DFT results

Ba₃Ni₂F₁₄ (space group C2/m) | r2SCAN+U | theoretical energy band gap: 2.22 eV
orthorhombic Ba₂P₂O₇ | DFT (r2SCAN) | magnetization M: 0.00 μB/atom
ScGaO₃ (space group P6₃/mmc) | DFT (r2SCAN) | theoretical energy band gap: 3.55 eV
ZrV₂O₇ (space group Pa3̄) | DFT (r2SCAN) | formation energy: -2.89 eV atom⁻¹
YRe₂(0001) surface (space group P6₃/mmc) | DFT (r2SCAN) | surface formation energy: 2.22 J/m^2
La₂Pt₆H (space group Fm3̄m), no spin | DFT (r2SCAN) | density: 15.81 g/cc | cohesive energy: 5.69 eV atom⁻¹ | electronic DOS g(E_F): 0.156 per eV per atom
HfZrAl₄ (space group P6₃mc) | DFT (r2SCAN) | magnetization M: 0.00 μB/atom
FeRuP (space group Pnma) | DFT (r2SCAN) | formation energy: -0.39 eV atom⁻¹
Ca₂P₂Se₆ (space group P2₁/c) | PBEsol, at the excited state's structure | energy gap from the Ce³⁺ 5d level up to the bottom of the conduction band: 0.61 eV
MgAl₂Te₄ (space group P3m1) | vdW-DF3-opt2 | density: 4.52 g/cc | formation energy ΔE_cp relative to the most competing phases: 30 meV/atom
hexagonal SrNiO₃ (space group P6₃/mmc) | r2SCAN+U | magnetization M: 0.00 μB/atom
H on Ge(111) at +2.5% strain | r2SCAN | IE: 4.51 eV | E_ea: 4.51 eV